Simulation summary

formula	system	method	remark	Bader charge on the attacked Zr atom [e]	Bader charge of the leaving oxygen [e]
vitreous Zr₂Al₂O₇	reaction Zr-O + HCl → Zr-Cl + H-O of one molecule with one Zr-O bond, at one 2.17 Å bond picked for a low transition state and for a low product, with the attacked Zr bonded to 7 O, and the leaving O to 1 Al and 2 Zr at angles of 99° and 138° to the bond, before the molecule comes	r2SCAN+rVV10	a learned potential made the glass	2.66	-1.44